Compound	Space group	Theory	Remark	Energy of mixing from CaCdGe and CaCdSi in the P4/nmm structure [meV/atom]
ordered CaCdSi0.25Ge0.75	I4mm	BEEF-vdW	doubtful: it includes the strain energy of another functional's geometry	0.610